cluster of 2 Ta atoms on W(110), lowest total energy among the structures sampled, no cluster-surface reaction | r²SCAN+rVV10 (remark: this method missed its lab check) | binding energy per atom against isolated adatoms (positive if bound): 0.21 eV | energy to detach one atom as an isolated adatom: 0.43 eV | energy per atom relative to the bulk metal: 0.70 eV | binding energy per atom against free atoms (positive if bound): 7.60 eV
Al 3-atom cluster supported on TiN(111) with a complete NH layer occupying the next layer of N sites, lowest total energy among the structures sampled, no cluster-surface reaction | RPBE (remark: the same calculation in r2SCAN+rVV10 missed its lab check; an idealized termination) | binding energy per atom against isolated adatoms (positive if bound): -0.20 eV | energy to detach one atom as an isolated adatom: -0.33 eV | energy per atom relative to the bulk metal: 0.52 eV | binding energy per atom against free atoms (positive if bound): 2.64 eV
silver cluster (n = 3) on a bare TaC(100) substrate, lowest total energy among the structures sampled, no cluster-surface reaction | GGA-PBEsol (remark: the same calculation in r2SCAN+rVV10 missed its lab check) | binding energy per atom against isolated adatoms (positive if bound): 0.45 eV | energy to detach one atom as an isolated adatom: 0.81 eV | energy per atom relative to the bulk metal: 0.82 eV | binding energy per atom against free atoms (positive if bound): 2.27 eV
iridium cluster (n = 6) on a bare MgO(100) substrate, lowest total energy among the structures sampled, no cluster-surface reaction | GGA-PBEsol (remark: the same calculation in r2SCAN+rVV10 missed its lab check) | binding energy per atom against isolated adatoms (positive if bound): 3.17 eV | energy per atom relative to the bulk metal: 2.80 eV | binding energy per atom against free atoms (positive if bound): 5.58 eV | energy to split into adsorbed clusters of 4 and 2 atoms: 5.55 eV | energy to split into adsorbed clusters of 3 and 3 atoms: 5.82 eV
a 3-atom Al cluster on 4H-SiC(0001), with one H on each top Si atom, lowest form found, unreacted with the surface | rev-vdW-DF2 (remark: the same calculation in r2SCAN+rVV10 missed its lab check) | binding energy per atom against isolated adatoms (positive if bound): 0.97 eV | energy to detach one atom as an isolated adatom: 1.63 eV | energy per atom relative to the bulk metal: 1.97 eV | binding energy per atom against free atoms (positive if bound): 1.37 eV
a 4-atom Co cluster on monolayer WSe2, lowest form found, unreacted with the surface | HSE06+D3(BJ)//r²SCAN+rVV10 (remark: the same calculation in r2SCAN+rVV10 missed its lab check; rests on an intact structure that is metastable against reacting with the surface) | binding energy per atom against isolated adatoms (positive if bound): 0.86 eV | binding energy per atom against free atoms (positive if bound): 1.73 eV | energy to split into adsorbed clusters of 2 and 2 atoms: 1.32 eV
Ta5 cluster on freestanding monolayer MoS2 with one in 16 top S atoms missing, lowest total energy among the structures sampled, no cluster-surface reaction | r²SCAN+rVV10 (remark: this method missed its lab check; each separated part has a vacancy of its own; rests on an intact structure that is metastable against reacting with the surface) | binding energy per atom against isolated adatoms (positive if bound): -0.35 eV | energy to detach one atom as an isolated adatom: -0.54 eV | energy to split into adsorbed clusters of 3 and 2 atoms: 0.72 eV
a 4-atom Cu cluster on bare AlN(10-10), lowest form found, unreacted with the surface | HSE06+D3(BJ)//r²SCAN+rVV10 (remark: the same calculation in r2SCAN+rVV10 missed its lab check; the flat form isn't level) | binding energy per atom against isolated adatoms (positive if bound): 0.59 eV | binding energy per atom against free atoms (positive if bound): 2.77 eV | energy to split into adsorbed clusters of 2 and 2 atoms: 0.56 eV
a 4-atom Pt cluster on Ir(111), lowest form found, unreacted with the surface | RPBE (remark: the same calculation in r2SCAN+rVV10 missed its lab check; a larger cell may hold a lower, longer shape) | binding energy per atom against isolated adatoms (positive if bound): 0.24 eV | energy to detach one atom as an isolated adatom: 0.23 eV | energy per atom relative to the bulk metal: 0.37 eV | binding energy per atom against free atoms (positive if bound): 4.46 eV | energy to split into adsorbed clusters of 2 and 2 atoms: 0.56 eV
6-atom Co cluster on bare W-terminated WC(0001), lowest total energy among the structures sampled, no cluster-surface reaction | r²SCAN+rVV10 (remark: this method missed its lab check; a larger cell may hold a lower, longer shape) | binding energy per atom against isolated adatoms (positive if bound): 0.21 eV | energy to detach one atom as an isolated adatom: 0.43 eV | binding energy per atom against free atoms (positive if bound): 4.64 eV | energy to split into adsorbed clusters of 4 and 2 atoms: 1.05 eV | energy to split into adsorbed clusters of 3 and 3 atoms: 0.84 eV
Al_n (n = 5) on O-precovered Ru(0001) (¼ ML O in hcp hollows, 2×2 periodicity), lowest total energy among the structures sampled, no cluster-surface reaction | RPBE (remark: the same calculation in r2SCAN+rVV10 missed its lab check; a larger cell may hold a lower, longer shape; rests on an intact structure that is metastable against reacting with the surface) | binding energy per atom against isolated adatoms (positive if bound): 0.15 eV | energy to detach one atom as an isolated adatom: 0.21 eV | energy per atom relative to the bulk metal: -0.33 eV | binding energy per atom against free atoms (positive if bound): 3.49 eV | energy to split into adsorbed clusters of 3 and 2 atoms: 0.46 eV
a 3-atom Rh cluster on Mo(110), with half a layer of O in threefold hollows (2×1), lowest form found, including any reaction with the surface | GGA-PBEsol (remark: the same calculation in r2SCAN+rVV10 missed its lab check; it reacts with the surface, and a lower structure may well be missing) | binding energy per atom against isolated adatoms (positive if bound): 0.65 eV | energy per atom relative to the bulk metal: 0.42 eV | binding energy per atom against free atoms (positive if bound): 6.26 eV